With LDA, we obtain for a selenium-on-nitrogen substitution in α-lithium nitride (+1% (0001) epitaxial strain, dopant fraction 1/8) (remark: doubtful: it includes the strain energy of another functional's geometry) an energy of substitution of 0.39 eV.
With r2SCAN+rVV10, we obtain for a nitrogen-on-oxygen substitution (2-fold site) in wolframite-type zinc tungstate (1-in-16 replacement) (remark: doubtful: it includes the strain energy of another functional's geometry) an energy of substitution of 4.92 eV.
With MACE-MPA-0 (machine-learned potential), we obtain for a bismuth-on-germanium substitution (3-fold site) in SnSi₂CGe₂ (P3m1, No. 156) (biaxially strained by -2% in the ordered crystal's own (0001) plane, 1 out of 8) an energy of substitution of 1.10 eV.
With PET-OMAD-S (machine-learned potential), we obtain for a tantalum-on-titanium substitution in Ti₂WAl₉ (P4/mmm, No. 123) (1-in-4 replacement) an energy of substitution of 0.89 eV.
Calculations on Ba substituting for Rb in vacancy-ordered double perovskite Rb2PtCl6 (Fm-3m) (1 in 8) with PET-OMat-S (machine-learned potential) yield an energy of substitution of -2.61 eV.
Calculations on substitutional silver in indium (Im3̄m, No. 229) (1-in-32 replacement) with r2SCAN (remark: doubtful) yield an energy of substitution of -0.01 eV.
Calculations on a hafnium-on-tantalum substitution in TaMo₄ (I4/m, No. 87) (1-in-5 replacement) with optB88-vdW (remark: doubtful: it includes the strain energy of another functional's geometry) yield an energy of substitution of 0.15 eV.
With MACE-MPA-0 (machine-learned potential), we obtain for a selenium-on-arsenic substitution (site 1 of 4) in ordered InP₀.₂As₀.₈ (Cm, No. 8) (1-in-12 replacement) an energy of substitution of -0.20 eV.
With LDA, we obtain for a tungsten-on-titanium substitution in Ti₂HfCN₂ (P3̄m1, No. 164) (1-in-8 replacement) an energy of substitution of 2.36 eV.
Calculations on an aluminum-on-zinc substitution (site 1 of 3) in ordered Cd₀.₄Zn₀.₆O (R3m, No. 160) (1-in-9 replacement) with PBE yield an energy of substitution of -3.32 eV.
With PBE, we obtain for an aluminum-on-tin substitution in CdSnF₆ (R3̄, No. 148) (1-in-4 replacement) (remark: doubtful) an energy of substitution of -0.50 eV.
With PBE, we obtain for Ni substituting for Fe in Fe2TeSO8F2 (C2) (1 in 4) (remark: doubtful: it includes the strain energy of another functional's geometry) an energy of substitution of 2.11 eV.
With PBE, we obtain for a copper-on-nickel substitution (site 1 of 2) in CoNi₃Si₈ (Pmmm, No. 47) (1-in-6 replacement) an energy of substitution of 1.90 eV.
Calculations on substitutional iron in copper (1-in-27 replacement) with LDA (remark: doubtful: it includes the strain energy of another functional's geometry) yield an energy of substitution of 1.03 eV.
Calculations on a boron-on-silicon substitution (site 5 of 5) in ordered Sn₀.₂₅Ge₀.₁₂₅Si₀.₆₂₅ (R3m, No. 160) (1-in-20 replacement) with PBE yield an energy of substitution of 1.02 eV.
Calculations on a nickel-on-copper substitution in B2 PdCu (1-in-16 replacement) with PBEsol yield an energy of substitution of 0.46 eV.